K2 O3 Pb1 [P6_3/mcm]
functional: r2SCAN
centre of the most intense infrared absorption band: 283 cm⁻¹
intensity of the strongest IR band: 2174 km/mol
total IR intensity: 2975 km/mol
ω_LO,max: 473 cm⁻¹